First-principles data

| compound | symmetry | case | method | remark | result |
|---|---|---|---|---|---|
| wurtzite AlN | P63mc | Sn on Al's site, charge 0, spin 1/2, about Cs symmetry, nucleus: Al with 4 N at 1.89 to 1.90 Å, 5.24 Å from the atom with the most spin, mean of 2 alike | PBEsol on HSE06 geometries | this charge is never the stable one; the isotropic part lacks core polarization | isotropic ²⁷Al HFCC 11.6 MHz; ²⁷Al anisotropic hyperfine constant b (A∥ = a + 2b) 0.34 MHz |
| isolated Sr atom on substrate-free 1H-MoSe2 single layer with a through-thickness Se divacancy, one Se atom missing from each face at the same lateral site | - | - | RPBE on r2SCAN+rVV10 geometries | not checked against measurements; assumes that the spin changes freely | permeation barrier across the sheet, referenced to the landing site 4.67 eV |
| clean Cu(100) | - | C atom (in C2H6N; bonded to 3 H and N; one of 2 alike) of the adsorbed product of the step Ti(NMe2)4 → Ti(NMe2)3* + NMe2*, coverage 0.99 per nm² | r2SCAN+rVV10 | the product may have lower forms | d(C–H) 1.10 angstrom; d(C–N) 1.46 angstrom; height z (z = 0 at the top heavy atom of the adsorbate-free surface) 2.6 angstrom |
| amorphous oxide with a metal composition of In:Ga:Zn = 2:3:1 | - | O atom (bonded to 2 Ga and 1 Zn; 3.80 Å from the defect) at an O vacancy (charge 0; the missing O was bonded to 2 Ga and 1 Zn; nearest metals Ga at 0.9 Å, Ga at 2.0 Å, Zn at 2.2 Å, Zn at 2.9 Å and Ga at 3.2 Å) | LAK on r2SCAN geometries | such values missed their lab check; a learned potential made the glass; includes a lasting rearrangement of the glass | ¹⁷O C_Q 4.02 MHz |